Relaxed structures from a DFT study of an adlayer of acac on Rh(100)

They can include metastable forms and reference structures, such as a clean host or a free molecule. Learned potentials proposed many of the starting structures, and made any amorphous part.

A slab (C15H21O6Rh125), relaxed in rev-vdW-DF2 with the first 75 atoms held:
167
Lattice="13.4753 0 0 0 13.4753 0 0 0 27.5" pbc="T T F"
Rh 0 0 6
Rh 2.695 0 6
Rh 5.39 0 6
Rh 8.085 0 6
Rh 10.78 0 6
Rh 0 2.695 6
Rh 2.695 2.695 6
Rh 5.39 2.695 6
Rh 8.085 2.695 6
Rh 10.78 2.695 6
Rh 0 5.39 6
Rh 2.695 5.39 6
Rh 5.39 5.39 6
Rh 8.085 5.39 6
Rh 10.78 5.39 6
Rh 0 8.085 6
Rh 2.695 8.085 6
Rh 5.39 8.085 6
Rh 8.085 8.085 6
Rh 10.78 8.085 6
Rh 0 10.78 6
Rh 2.695 10.78 6
Rh 5.39 10.78 6
Rh 8.085 10.78 6
Rh 10.78 10.78 6
Rh 1.348 1.348 7.906
Rh 4.043 1.348 7.906
Rh 6.738 1.348 7.906
Rh 9.433 1.348 7.906
Rh 12.128 1.348 7.906
Rh 1.348 4.043 7.906
Rh 4.043 4.043 7.906
Rh 6.738 4.043 7.906
Rh 9.433 4.043 7.906
Rh 12.128 4.043 7.906
Rh 1.348 6.738 7.906
Rh 4.043 6.738 7.906
Rh 6.738 6.738 7.906
Rh 9.433 6.738 7.906
Rh 12.128 6.738 7.906
Rh 1.348 9.433 7.906
Rh 4.043 9.433 7.906
Rh 6.738 9.433 7.906
Rh 9.433 9.433 7.906
Rh 12.128 9.433 7.906
Rh 1.348 12.128 7.906
Rh 4.043 12.128 7.906
Rh 6.738 12.128 7.906
Rh 9.433 12.128 7.906
Rh 12.128 12.128 7.906
Rh 0 0 9.811
Rh 2.695 0 9.811
Rh 5.39 0 9.811
Rh 8.085 0 9.811
Rh 10.78 0 9.811
Rh 0 2.695 9.811
Rh 2.695 2.695 9.811
Rh 5.39 2.695 9.811
Rh 8.085 2.695 9.811
Rh 10.78 2.695 9.811
Rh 0 5.39 9.811
Rh 2.695 5.39 9.811
Rh 5.39 5.39 9.811
Rh 8.085 5.39 9.811
Rh 10.78 5.39 9.811
Rh 0 8.085 9.811
Rh 2.695 8.085 9.811
Rh 5.39 8.085 9.811
Rh 8.085 8.085 9.811
Rh 10.78 8.085 9.811
Rh 0 10.78 9.811
Rh 2.695 10.78 9.811
Rh 5.39 10.78 9.811
Rh 8.085 10.78 9.811
Rh 10.78 10.78 9.811
Rh 1.347 1.344 11.721
Rh 4.043 1.343 11.726
Rh 9.43 1.349 11.728
Rh 6.75 1.356 11.729
Rh 12.121 1.36 11.745
Rh 4.01 4.043 11.744
Rh 6.727 4.043 11.709
Rh 9.431 4.043 11.718
Rh 1.347 6.741 11.721
Rh 4.043 6.742 11.726
Rh 6.75 6.73 11.729
Rh 9.43 6.736 11.728
Rh 12.121 6.725 11.745
Rh 1.348 9.438 11.714
Rh 4.034 9.428 11.732
Rh 6.737 9.434 11.718
Rh 9.434 9.437 11.717
Rh 12.141 9.426 11.726
Rh 1.348 12.123 11.714
Rh 4.034 12.133 11.732
Rh 6.737 12.126 11.718
Rh 9.434 12.124 11.717
Rh 12.141 12.135 11.726
Rh 1.347 4.043 11.792
Rh 12.137 4.043 11.787
Rh 5.399 2.698 13.529
Rh 5.399 5.387 13.529
Rh 5.415 8.088 13.542
Rh 8.085 8.11 13.547
Rh 10.77 8.115 13.535
Rh 2.698 10.78 13.534
Rh 10.787 10.78 13.549
Rh 13.471 10.78 13.535
Rh 10.77 13.446 13.535
Rh 5.415 13.473 13.542
Rh 8.085 13.451 13.547
Rh 2.732 2.687 13.621
Rh 8.07 2.665 13.634
Rh 10.77 2.668 13.611
Rh 13.474 2.682 13.624
Rh 2.732 5.398 13.621
Rh 8.071 5.419 13.634
Rh 10.77 5.417 13.61
Rh 13.474 5.403 13.624
Rh 2.733 8.106 13.638
Rh 13.455 8.099 13.64
Rh 5.391 10.78 13.55
Rh 8.086 10.78 13.554
Rh 2.733 13.455 13.638
Rh 13.456 13.462 13.64
C 1.384 0.104 15.538
O 0.022 2.121 15.543
O 2.795 2.096 15.545
O 10.191 2.645 15.54
C 8.19 4.043 15.538
O 10.192 5.438 15.54
O 0.019 5.963 15.544
O 2.793 5.99 15.545
C 1.38 7.982 15.538
C 2.69 0.779 15.647
C 8.872 2.741 15.643
C 8.873 5.344 15.643
C 2.686 7.307 15.647
C 0.092 0.804 15.655
C 0.088 7.28 15.655
H 7.18 4.043 15.956
H 1.37 8.99 15.959
H 1.375 12.571 15.96
H 4.748 0.417 16.162
H 8.519 0.68 16.168
H 8.522 7.405 16.168
H 4.744 7.67 16.166
H 11.518 0.566 16.258
H 11.514 7.517 16.258
C 3.744 0.133 16.522
C 12.511 0.188 16.547
C 8.232 1.686 16.521
H 7.137 1.765 16.528
H 7.14 6.321 16.53
C 8.235 6.399 16.522
C 12.506 7.895 16.547
C 3.739 7.955 16.523
H 3.659 9.05 16.523
H 12.518 8.992 16.502
H 3.664 12.513 16.523
H 12.523 12.566 16.501
H 3.633 0.511 17.554
H 12.699 0.51 17.588
H 8.611 1.805 17.553
H 8.616 6.28 17.553
H 3.625 7.578 17.556
H 12.695 7.573 17.588

A slab (C20H28O8Rh125), relaxed in rev-vdW-DF2 with the first 75 atoms held:
181
Lattice="13.4753 0 0 0 13.4753 0 0 0 27.5" pbc="T T F"
Rh 0 0 6
Rh 2.695 0 6
Rh 5.39 0 6
Rh 8.085 0 6
Rh 10.78 0 6
Rh 0 2.695 6
Rh 2.695 2.695 6
Rh 5.39 2.695 6
Rh 8.085 2.695 6
Rh 10.78 2.695 6
Rh 0 5.39 6
Rh 2.695 5.39 6
Rh 5.39 5.39 6
Rh 8.085 5.39 6
Rh 10.78 5.39 6
Rh 0 8.085 6
Rh 2.695 8.085 6
Rh 5.39 8.085 6
Rh 8.085 8.085 6
Rh 10.78 8.085 6
Rh 0 10.78 6
Rh 2.695 10.78 6
Rh 5.39 10.78 6
Rh 8.085 10.78 6
Rh 10.78 10.78 6
Rh 1.348 1.348 7.906
Rh 4.043 1.348 7.906
Rh 6.738 1.348 7.906
Rh 9.433 1.348 7.906
Rh 12.128 1.348 7.906
Rh 1.348 4.043 7.906
Rh 4.043 4.043 7.906
Rh 6.738 4.043 7.906
Rh 9.433 4.043 7.906
Rh 12.128 4.043 7.906
Rh 1.348 6.738 7.906
Rh 4.043 6.738 7.906
Rh 6.738 6.738 7.906
Rh 9.433 6.738 7.906
Rh 12.128 6.738 7.906
Rh 1.348 9.433 7.906
Rh 4.043 9.433 7.906
Rh 6.738 9.433 7.906
Rh 9.433 9.433 7.906
Rh 12.128 9.433 7.906
Rh 1.348 12.128 7.906
Rh 4.043 12.128 7.906
Rh 6.738 12.128 7.906
Rh 9.433 12.128 7.906
Rh 12.128 12.128 7.906
Rh 0 0 9.811
Rh 2.695 0 9.811
Rh 5.39 0 9.811
Rh 8.085 0 9.811
Rh 10.78 0 9.811
Rh 0 2.695 9.811
Rh 2.695 2.695 9.811
Rh 5.39 2.695 9.811
Rh 8.085 2.695 9.811
Rh 10.78 2.695 9.811
Rh 0 5.39 9.811
Rh 2.695 5.39 9.811
Rh 5.39 5.39 9.811
Rh 8.085 5.39 9.811
Rh 10.78 5.39 9.811
Rh 0 8.085 9.811
Rh 2.695 8.085 9.811
Rh 5.39 8.085 9.811
Rh 8.085 8.085 9.811
Rh 10.78 8.085 9.811
Rh 0 10.78 9.811
Rh 2.695 10.78 9.811
Rh 5.39 10.78 9.811
Rh 8.085 10.78 9.811
Rh 10.78 10.78 9.811
Rh 1.339 1.337 11.698
Rh 9.42 1.343 11.712
Rh 12.102 1.345 11.749
Rh 4.028 1.366 11.719
Rh 4.039 4.044 11.721
Rh 6.765 4.02 11.718
Rh 9.435 4.039 11.714
Rh 12.121 4.024 11.715
Rh 1.347 4.058 11.719
Rh 4.028 6.703 11.73
Rh 6.721 6.731 11.721
Rh 12.164 6.712 11.726
Rh 9.453 6.753 11.71
Rh 1.365 9.44 11.748
Rh 4.051 9.439 11.718
Rh 6.72 9.447 11.728
Rh 9.438 9.434 11.716
Rh 12.135 9.428 11.717
Rh 1.319 12.113 11.723
Rh 4.05 12.13 11.72
Rh 6.742 12.139 11.736
Rh 9.443 12.123 11.741
Rh 6.691 1.341 11.755
Rh 1.367 6.761 11.757
Rh 12.114 12.114 11.771
Rh 0.014 0.01 13.539
Rh 2.667 0.011 13.523
Rh 0.011 2.673 13.534
Rh 8.121 5.415 13.522
Rh 10.79 5.4 13.518
Rh 8.083 8.081 13.523
Rh 8.073 10.77 13.531
Rh 10.801 0.001 13.628
Rh 5.36 0.059 13.603
Rh 2.671 2.662 13.609
Rh 5.372 2.655 13.606
Rh 8.094 2.728 13.625
Rh 10.794 2.732 13.612
Rh 5.46 5.412 13.569
Rh 13.41 5.365 13.592
Rh 5.466 8.034 13.564
Rh 0.024 8.084 13.622
Rh 2.688 8.095 13.597
Rh 10.742 8.075 13.627
Rh 2.692 10.808 13.6
Rh 10.755 10.775 13.606
Rh 8.095 13.457 13.625
Rh 0.023 10.794 13.651
Rh 2.821 5.4 13.753
Rh 5.425 10.656 13.759
O 5.094 4.097 15.158
O 1.207 4.978 15.206
O 4.139 8.359 15.153
O 4.976 12.265 15.225
O 10.226 0.037 15.546
C 8.22 1.418 15.534
O 10.228 2.805 15.549
C 3.807 4.502 15.468
C 12.023 8.176 15.514
C 4.53 9.645 15.468
O 10.68 10.212 15.542
C 8.905 0.118 15.64
C 8.905 2.716 15.636
C 2.847 3.352 15.59
C 1.457 3.71 15.588
C 10.746 8.891 15.637
O 0.023 10.127 15.579
C 3.374 10.591 15.586
C 3.714 11.976 15.595
C 13.348 8.811 15.656
H 7.207 1.417 15.947
H 11.995 7.159 15.916
H 3.067 0.512 16.069
H 12.88 3.197 16.114
H 8.562 4.788 16.099
H 8.674 8.553 16.111
H 3.169 2.521 16.234
H 2.494 10.276 16.165
H 8.63 11.545 16.237
H 1.869 8.292 16.344
H 4.478 6.341 16.409
H 6.35 8.943 16.406
C 0.436 3.042 16.468
H 7.158 3.733 16.456
C 8.254 3.794 16.474
H 9.741 7.173 16.525
C 9.668 8.268 16.5
C 8.269 12.544 16.528
H 7.173 12.583 16.477
C 2.994 12.964 16.467
H 0.627 1.965 16.556
C 3.829 5.483 16.629
H 0.656 7.014 16.592
C 0.82 8.1 16.607
C 5.521 9.631 16.624
H 1.937 12.688 16.581
H 5.928 10.63 16.82
H 2.821 5.854 16.855
H 0.513 3.495 17.477
H 8.612 3.702 17.516
H 4.222 4.956 17.519
H 9.758 8.666 17.527
H 4.998 9.274 17.531
H 3.476 12.953 17.464
H 0.639 8.479 17.629
H 8.591 12.723 17.571

A slab (C20H28O8Rh125), relaxed in rev-vdW-DF2 with the first 75 atoms held:
181
Lattice="13.4753 0 0 0 13.4753 0 0 0 27.5" pbc="T T F"
Rh 0 0 6
Rh 2.695 0 6
Rh 5.39 0 6
Rh 8.085 0 6
Rh 10.78 0 6
Rh 0 2.695 6
Rh 2.695 2.695 6
Rh 5.39 2.695 6
Rh 8.085 2.695 6
Rh 10.78 2.695 6
Rh 0 5.39 6
Rh 2.695 5.39 6
Rh 5.39 5.39 6
Rh 8.085 5.39 6
Rh 10.78 5.39 6
Rh 0 8.085 6
Rh 2.695 8.085 6
Rh 5.39 8.085 6
Rh 8.085 8.085 6
Rh 10.78 8.085 6
Rh 0 10.78 6
Rh 2.695 10.78 6
Rh 5.39 10.78 6
Rh 8.085 10.78 6
Rh 10.78 10.78 6
Rh 1.348 1.348 7.906
Rh 4.043 1.348 7.906
Rh 6.738 1.348 7.906
Rh 9.433 1.348 7.906
Rh 12.128 1.348 7.906
Rh 1.348 4.043 7.906
Rh 4.043 4.043 7.906
Rh 6.738 4.043 7.906
Rh 9.433 4.043 7.906
Rh 12.128 4.043 7.906
Rh 1.348 6.738 7.906
Rh 4.043 6.738 7.906
Rh 6.738 6.738 7.906
Rh 9.433 6.738 7.906
Rh 12.128 6.738 7.906
Rh 1.348 9.433 7.906
Rh 4.043 9.433 7.906
Rh 6.738 9.433 7.906
Rh 9.433 9.433 7.906
Rh 12.128 9.433 7.906
Rh 1.348 12.128 7.906
Rh 4.043 12.128 7.906
Rh 6.738 12.128 7.906
Rh 9.433 12.128 7.906
Rh 12.128 12.128 7.906
Rh 0 0 9.811
Rh 2.695 0 9.811
Rh 5.39 0 9.811
Rh 8.085 0 9.811
Rh 10.78 0 9.811
Rh 0 2.695 9.811
Rh 2.695 2.695 9.811
Rh 5.39 2.695 9.811
Rh 8.085 2.695 9.811
Rh 10.78 2.695 9.811
Rh 0 5.39 9.811
Rh 2.695 5.39 9.811
Rh 5.39 5.39 9.811
Rh 8.085 5.39 9.811
Rh 10.78 5.39 9.811
Rh 0 8.085 9.811
Rh 2.695 8.085 9.811
Rh 5.39 8.085 9.811
Rh 8.085 8.085 9.811
Rh 10.78 8.085 9.811
Rh 0 10.78 9.811
Rh 2.695 10.78 9.811
Rh 5.39 10.78 9.811
Rh 8.085 10.78 9.811
Rh 10.78 10.78 9.811
Rh 1.355 1.347 11.698
Rh 4.069 1.339 11.738
Rh 6.732 1.348 11.723
Rh 9.411 1.336 11.741
Rh 12.109 1.353 11.711
Rh 1.349 4.05 11.695
Rh 4.04 4.021 11.735
Rh 6.755 4.081 11.724
Rh 12.105 4.054 11.728
Rh 1.349 6.744 11.715
Rh 6.76 6.747 11.75
Rh 9.441 6.722 11.716
Rh 12.144 6.74 11.728
Rh 4.032 6.758 11.717
Rh 1.357 9.427 11.716
Rh 6.748 9.422 11.718
Rh 9.432 9.428 11.716
Rh 4.067 9.469 11.733
Rh 1.351 12.115 11.726
Rh 6.719 12.13 11.721
Rh 9.455 12.144 11.725
Rh 12.124 12.098 11.726
Rh 9.442 3.999 11.784
Rh 12.146 9.41 11.76
Rh 4.013 12.156 11.776
Rh 0.005 5.361 13.527
Rh 2.693 5.381 13.529
Rh 5.36 5.428 13.532
Rh 5.378 8.09 13.537
Rh 8.091 10.792 13.521
Rh 10.767 10.769 13.534
Rh 13.457 13.45 13.498
Rh 2.658 0.027 13.613
Rh 0.046 2.669 13.574
Rh 8.108 2.678 13.6
Rh 10.815 2.721 13.613
Rh 2.698 2.753 13.59
Rh 5.343 2.775 13.58
Rh 8.062 5.386 13.616
Rh 2.697 8.047 13.641
Rh 13.472 8.044 13.599
Rh 8.063 8.118 13.626
Rh 10.763 8.108 13.613
Rh 5.412 10.713 13.603
Rh 2.683 10.801 13.628
Rh 13.465 10.773 13.63
Rh 10.771 13.399 13.63
Rh 8.099 13.452 13.611
Rh 10.79 5.361 13.66
Rh 5.362 0.139 13.752
O 2.109 1.529 15.181
O 6.674 2.413 15.151
O 5.757 12.015 15.212
O 11.076 1.34 15.313
C 0.755 1.832 15.391
C 13.427 0.577 15.497
C 6.261 1.137 15.467
O 8.621 5.416 15.541
C 10.662 6.761 15.514
C 2.559 9.3 15.545
C 7.399 0.164 15.598
O 0.52 7.955 15.554
C 1.846 8.023 15.649
C 10.003 8.078 15.623
O 8.682 8.191 15.556
O 0.607 10.77 15.574
C 7.006 12.261 15.637
C 11.992 0.467 15.687
C 9.937 5.488 15.67
C 1.929 10.629 15.654
H 11.675 6.751 15.927
H 3.573 9.273 15.953
H 0.48 13.237 16.013
H 2.189 5.941 16.074
H 10.459 10.13 16.07
H 8.26 0.485 16.205
H 7.534 10.218 16.187
H 1.109 3.782 16.289
H 2.429 12.644 16.305
H 4.389 1.802 16.351
H 10.206 3.473 16.396
C 0.584 2.842 16.512
C 2.472 6.928 16.485
H 3.567 6.998 16.511
H 11.794 9 16.456
C 10.703 9.127 16.462
H 10.464 12.671 16.52
C 5.249 1.167 16.604
C 7.619 11.249 16.558
H 3.717 11.446 16.581
C 2.63 11.6 16.588
H 12.13 11.986 16.593
H 12.995 3.053 16.675
C 10.513 4.496 16.656
H 11.607 4.56 16.691
H 8.675 11.475 16.748
C 11.525 12.9 16.674
H 4.884 0.159 16.841
H 1.004 2.416 17.443
H 5.747 1.587 17.497
H 2.075 6.991 17.514
H 10.329 9.067 17.501
H 7.076 11.31 17.521
H 2.249 11.438 17.614
H 10.109 4.733 17.657
H 11.652 13.307 17.695

A slab (C20H28O8Rh125), relaxed in rev-vdW-DF2 with the first 75 atoms held:
181
Lattice="13.4753 0 0 0 13.4753 0 0 0 27.5" pbc="T T F"
Rh 0 0 6
Rh 2.695 0 6
Rh 5.39 0 6
Rh 8.085 0 6
Rh 10.78 0 6
Rh 0 2.695 6
Rh 2.695 2.695 6
Rh 5.39 2.695 6
Rh 8.085 2.695 6
Rh 10.78 2.695 6
Rh 0 5.39 6
Rh 2.695 5.39 6
Rh 5.39 5.39 6
Rh 8.085 5.39 6
Rh 10.78 5.39 6
Rh 0 8.085 6
Rh 2.695 8.085 6
Rh 5.39 8.085 6
Rh 8.085 8.085 6
Rh 10.78 8.085 6
Rh 0 10.78 6
Rh 2.695 10.78 6
Rh 5.39 10.78 6
Rh 8.085 10.78 6
Rh 10.78 10.78 6
Rh 1.348 1.348 7.906
Rh 4.043 1.348 7.906
Rh 6.738 1.348 7.906
Rh 9.433 1.348 7.906
Rh 12.128 1.348 7.906
Rh 1.348 4.043 7.906
Rh 4.043 4.043 7.906
Rh 6.738 4.043 7.906
Rh 9.433 4.043 7.906
Rh 12.128 4.043 7.906
Rh 1.348 6.738 7.906
Rh 4.043 6.738 7.906
Rh 6.738 6.738 7.906
Rh 9.433 6.738 7.906
Rh 12.128 6.738 7.906
Rh 1.348 9.433 7.906
Rh 4.043 9.433 7.906
Rh 6.738 9.433 7.906
Rh 9.433 9.433 7.906
Rh 12.128 9.433 7.906
Rh 1.348 12.128 7.906
Rh 4.043 12.128 7.906
Rh 6.738 12.128 7.906
Rh 9.433 12.128 7.906
Rh 12.128 12.128 7.906
Rh 0 0 9.811
Rh 2.695 0 9.811
Rh 5.39 0 9.811
Rh 8.085 0 9.811
Rh 10.78 0 9.811
Rh 0 2.695 9.811
Rh 2.695 2.695 9.811
Rh 5.39 2.695 9.811
Rh 8.085 2.695 9.811
Rh 10.78 2.695 9.811
Rh 0 5.39 9.811
Rh 2.695 5.39 9.811
Rh 5.39 5.39 9.811
Rh 8.085 5.39 9.811
Rh 10.78 5.39 9.811
Rh 0 8.085 9.811
Rh 2.695 8.085 9.811
Rh 5.39 8.085 9.811
Rh 8.085 8.085 9.811
Rh 10.78 8.085 9.811
Rh 0 10.78 9.811
Rh 2.695 10.78 9.811
Rh 5.39 10.78 9.811
Rh 8.085 10.78 9.811
Rh 10.78 10.78 9.811
Rh 4.076 1.334 11.729
Rh 6.734 1.346 11.718
Rh 9.412 1.333 11.719
Rh 1.341 1.353 11.716
Rh 12.124 1.35 11.721
Rh 1.331 4.021 11.73
Rh 4.048 4.03 11.718
Rh 12.119 4.048 11.737
Rh 6.76 4.083 11.724
Rh 1.348 6.741 11.714
Rh 9.442 6.724 11.713
Rh 12.144 6.741 11.727
Rh 4.032 6.762 11.714
Rh 1.353 9.435 11.719
Rh 6.749 9.421 11.719
Rh 9.435 9.426 11.715
Rh 4.067 9.467 11.732
Rh 1.341 12.143 11.747
Rh 6.719 12.129 11.719
Rh 9.441 12.126 11.695
Rh 12.142 12.098 11.722
Rh 9.443 4.007 11.769
Rh 6.761 6.748 11.751
Rh 12.149 9.415 11.761
Rh 4.019 12.146 11.758
Rh 0.005 5.374 13.531
Rh 2.7 5.388 13.523
Rh 5.36 5.428 13.53
Rh 5.378 8.09 13.537
Rh 8.1 10.792 13.515
Rh 10.768 10.787 13.529
Rh 10.762 13.438 13.523
Rh 8.12 2.673 13.602
Rh 10.724 2.66 13.6
Rh 2.743 2.771 13.56
Rh 5.357 2.774 13.566
Rh 8.066 5.388 13.617
Rh 10.782 5.361 13.647
Rh 2.695 8.045 13.64
Rh 8.066 8.118 13.626
Rh 10.766 8.114 13.611
Rh 13.472 8.051 13.597
Rh 5.413 10.714 13.602
Rh 2.689 10.796 13.62
Rh 13.462 10.794 13.643
Rh 8.113 13.449 13.617
Rh 2.684 13.465 13.597
Rh 13.447 13.46 13.606
Rh 5.374 0.134 13.746
Rh 0.125 2.725 13.759
O 6.676 2.424 15.14
O 2.435 1.451 15.151
O 12.009 2.224 15.187
O 5.781 12.014 15.21
C 12.306 0.954 15.546
C 6.261 1.146 15.46
C 1.145 1.826 15.467
O 8.632 5.439 15.542
C 10.674 6.78 15.51
C 2.564 9.273 15.542
C 7.404 0.182 15.595
C 0.224 0.652 15.584
O 0.506 7.96 15.554
C 10.017 8.097 15.621
O 8.695 8.211 15.555
O 0.638 10.778 15.579
C 7.03 12.276 15.625
C 9.948 5.508 15.668
C 1.831 8.011 15.65
C 1.956 10.614 15.654
H 11.689 6.766 15.919
H 3.578 9.231 15.949
H 10.298 0.247 15.98
H 2.135 5.924 16.065
H 10.491 10.153 16.052
H 8.234 0.51 16.239
H 7.616 10.243 16.169
H 0.55 13.259 16.171
H 2.506 12.61 16.322
C 11.313 0.225 16.408
H 4.435 1.847 16.401
H 1.823 3.648 16.418
H 10.124 3.516 16.46
C 2.439 6.902 16.481
H 3.536 6.952 16.507
H 11.812 9.013 16.455
C 10.722 9.148 16.454
C 7.675 11.277 16.539
C 5.278 1.18 16.62
C 1.139 2.814 16.625
H 11.621 4.488 16.61
H 3.763 11.382 16.584
C 2.68 11.561 16.595
H 11.624 12.657 16.557
C 10.525 4.519 16.657
H 8.726 11.534 16.72
H 4.886 0.178 16.839
H 0.132 3.212 16.807
H 11.275 0.733 17.391
H 5.812 1.559 17.511
H 1.486 2.294 17.537
H 2.043 6.967 17.511
H 10.341 9.102 17.491
H 7.137 11.32 17.507
H 2.297 11.397 17.62
H 10.216 4.827 17.672

A slab (C25H35O10Rh125), relaxed in rev-vdW-DF2 with the first 75 atoms held:
195
Lattice="13.4753 0 0 0 13.4753 0 0 0 27.5" pbc="T T F"
Rh 0 0 6
Rh 2.695 0 6
Rh 5.39 0 6
Rh 8.085 0 6
Rh 10.78 0 6
Rh 0 2.695 6
Rh 2.695 2.695 6
Rh 5.39 2.695 6
Rh 8.085 2.695 6
Rh 10.78 2.695 6
Rh 0 5.39 6
Rh 2.695 5.39 6
Rh 5.39 5.39 6
Rh 8.085 5.39 6
Rh 10.78 5.39 6
Rh 0 8.085 6
Rh 2.695 8.085 6
Rh 5.39 8.085 6
Rh 8.085 8.085 6
Rh 10.78 8.085 6
Rh 0 10.78 6
Rh 2.695 10.78 6
Rh 5.39 10.78 6
Rh 8.085 10.78 6
Rh 10.78 10.78 6
Rh 1.348 1.348 7.906
Rh 4.043 1.348 7.906
Rh 6.738 1.348 7.906
Rh 9.433 1.348 7.906
Rh 12.128 1.348 7.906
Rh 1.348 4.043 7.906
Rh 4.043 4.043 7.906
Rh 6.738 4.043 7.906
Rh 9.433 4.043 7.906
Rh 12.128 4.043 7.906
Rh 1.348 6.738 7.906
Rh 4.043 6.738 7.906
Rh 6.738 6.738 7.906
Rh 9.433 6.738 7.906
Rh 12.128 6.738 7.906
Rh 1.348 9.433 7.906
Rh 4.043 9.433 7.906
Rh 6.738 9.433 7.906
Rh 9.433 9.433 7.906
Rh 12.128 9.433 7.906
Rh 1.348 12.128 7.906
Rh 4.043 12.128 7.906
Rh 6.738 12.128 7.906
Rh 9.433 12.128 7.906
Rh 12.128 12.128 7.906
Rh 0 0 9.811
Rh 2.695 0 9.811
Rh 5.39 0 9.811
Rh 8.085 0 9.811
Rh 10.78 0 9.811
Rh 0 2.695 9.811
Rh 2.695 2.695 9.811
Rh 5.39 2.695 9.811
Rh 8.085 2.695 9.811
Rh 10.78 2.695 9.811
Rh 0 5.39 9.811
Rh 2.695 5.39 9.811
Rh 5.39 5.39 9.811
Rh 8.085 5.39 9.811
Rh 10.78 5.39 9.811
Rh 0 8.085 9.811
Rh 2.695 8.085 9.811
Rh 5.39 8.085 9.811
Rh 8.085 8.085 9.811
Rh 10.78 8.085 9.811
Rh 0 10.78 9.811
Rh 2.695 10.78 9.811
Rh 5.39 10.78 9.811
Rh 8.085 10.78 9.811
Rh 10.78 10.78 9.811
Rh 4.077 1.343 11.727
Rh 6.743 1.343 11.719
Rh 9.416 1.329 11.737
Rh 1.349 1.356 11.707
Rh 12.118 1.361 11.702
Rh 1.339 4.009 11.732
Rh 6.747 4.062 11.703
Rh 12.136 4.06 11.739
Rh 1.355 6.731 11.709
Rh 4.042 6.747 11.699
Rh 6.747 6.743 11.708
Rh 9.424 6.73 11.706
Rh 12.146 6.737 11.702
Rh 9.429 9.425 11.729
Rh 4.045 9.462 11.748
Rh 6.737 9.454 11.687
Rh 1.356 12.101 11.718
Rh 6.74 12.143 11.723
Rh 9.456 12.139 11.729
Rh 12.129 12.092 11.73
Rh 4.025 12.151 11.749
Rh 4.042 4.047 11.768
Rh 9.412 4.033 11.761
Rh 1.35 9.421 11.767
Rh 12.132 9.411 11.764
Rh 10.818 5.348 13.541
Rh 5.398 8.129 13.507
Rh 8.118 10.776 13.519
Rh 0.004 13.444 13.471
Rh 2.713 2.7 13.596
Rh 8.103 2.692 13.604
Rh 10.691 2.704 13.574
Rh 5.349 2.758 13.557
Rh 2.746 5.386 13.611
Rh 5.364 5.44 13.567
Rh 13.451 5.38 13.615
Rh 2.728 8.079 13.614
Rh 8.059 8.137 13.619
Rh 10.755 8.118 13.582
Rh 13.458 8.068 13.59
Rh 2.709 10.788 13.604
Rh 5.426 10.754 13.586
Rh 10.787 10.798 13.552
Rh 2.689 13.456 13.573
Rh 5.384 0.14 13.748
Rh 10.875 0.076 13.675
Rh 8.19 5.394 13.737
Rh 0.001 10.789 13.692
Rh 8.136 13.453 13.655
Rh 0.103 2.688 13.77
O 11.946 2.424 15.146
O 10.49 6.649 15.127
O 2.216 1.283 15.176
O 6.633 2.474 15.165
O 6.594 5.909 15.197
O 5.845 12.023 15.2
C 13.339 0.547 15.432
C 1.364 5.475 15.403
C 9.203 6.266 15.441
C 11.95 1.061 15.454
C 6.237 1.185 15.471
C 0.918 1.632 15.498
O 0 7.483 15.546
C 7.402 0.257 15.614
C 2.674 6.136 15.621
C 6.904 7.18 15.555
O 2.789 7.454 15.559
C 8.306 7.453 15.589
H 0.543 9.495 15.589
C 7.104 12.338 15.581
C 0.098 6.178 15.671
O 2.73 10.911 15.651
H 1.349 4.464 15.804
H 10.847 10.095 15.827
C 0.396 10.549 15.895
H 7.876 10.348 15.994
H 4.896 7.909 16.07
H 0.032 13.149 16.076
H 8.232 0.603 16.244
H 8.68 8.274 16.22
H 9.835 4.388 16.328
C 1.678 11.059 16.347
H 4.353 1.803 16.351
H 4.634 5.657 16.433
C 5.936 7.936 16.428
H 11.857 8.771 16.45
H 10.095 1.314 16.494
H 12.361 4.557 16.467
H 6.247 8.982 16.529
C 7.832 11.351 16.451
C 11.029 0.749 16.612
C 5.215 1.17 16.597
H 3.457 4.34 16.553
C 9.167 5.23 16.559
C 3.579 5.43 16.614
H 8.15 4.843 16.703
C 11.527 9.797 16.661
C 12.674 10.778 16.73
H 8.856 11.69 16.654
H 10.823 13.15 16.697
H 4.854 0.151 16.788
C 0.916 2.347 16.844
C 12.707 5.56 16.752
H 1.753 3.05 16.936
H 11.841 6.2 16.932
H 13.444 2.859 17.042
H 5.952 7.471 17.434
H 7.285 11.265 17.409
H 5.698 1.56 17.512
H 9.505 5.704 17.5
O 12.584 11.758 17.482
H 11.515 1.057 17.557
H 1.055 1.577 17.624
H 3.314 5.765 17.635
H 10.953 9.856 17.596
H 1.721 12.791 17.594
H 13.299 5.476 17.681
C 1.918 11.71 17.68
H 2.976 11.575 17.94
H 1.253 11.327 18.462
